First-principles data

[RPBE] Mo substituting for Cu at the (211) twin boundary in θ-CuAl2, solute concentration at the boundary of 1 atom/0.74 nm² (remark: not checked against measurements): segregation energy from a substitutional site in bulk CuAl2 (negative if bound) (most stable site) = -0.63 eV